Formula; Space group; System; Functional; Remark; Result
Sr-Sc-Hf-Pt compound SrScHfPt2; I-4m2; (100) facet, 9.1 Å thick; HSE; -; density of states within about 0.2 eV of the Fermi level 0.837 states/eV per atom
NbSbSi; P4/nmm; -; OFR2; -; density of states within about 0.2 eV of the Fermi level 0.179 states/eV per atom
ReB2-type RuB2; P63/mmc; -; r2SCAN+rVV10; -; density of states within about 0.2 eV of the Fermi level 0.355 states/eV per atom
Sr-Ni compound Sr2Ni3; Immm; -; LDA; -; density of states within about 0.2 eV of the Fermi level 0.676 states/eV per atom
TaV2Fe3; P4/mmm; -; HSE; -; density of states within about 0.2 eV of the Fermi level 0.187 states/eV per atom
nickel germanide (Ni5Ge); Cmmm; (100) facet, 5.3 Å thick; GGA-PBEsol; -; "density of states within about 0.2 eV of the Fermi level 1.328 states/eV per atom; spin polarisation near the Fermi level -45.23 %; largest spin moment on one atom 0.414 μB"
Ir-Rh-Ni-Al compound IrRhNi2Al4; R-3m; -; r2SCAN+rVV10; -; density of states within about 0.2 eV of the Fermi level 0.546 states/eV per atom
Co-Cu compound CoCu2; P2/m; -; GGA-PBEsol; -; "density of states within about 0.2 eV of the Fermi level 0.818 states/eV per atom; spin polarisation near the Fermi level -59.87 %; shear modulus (Hill average) 69.09 GPa; Young's modulus (Hill average) 184.4 GPa; largest spin moment on one atom 1.613 μB; Poisson's ratio (Hill average) 0.335"
Ta-Pt compound TaPt; P4/mmm; -; BEEF-vdW; -; "density of states within about 0.2 eV of the Fermi level 0.567 states/eV per atom; mean Fermi velocity 6.354 10⁵ m/s"
palladium boride (Pd2B); Pnnm; (001) facet, 6.2 Å thick; r²SCAN; doubtful; density of states within about 0.2 eV of the Fermi level 0.414 states/eV per atom
Ru-Ni-Cu-Al compound RuNi2Cu2Al5; -; film with its surfaces parallel to the (110) planes, approximately 8 Å thick, indexed in the ordered unit cell, with Pt on the outermost Al sites; BEEF-vdW; -; density of states within about 0.2 eV of the Fermi level 0.627 states/eV per atom
Sb3Se8V; R-3m; two-dimensional structure, layer count 2; rVV10; doubtful; "density of states within about 0.2 eV of the Fermi level 0.450 states/eV per atom; spin polarisation near the Fermi level 31.52 %"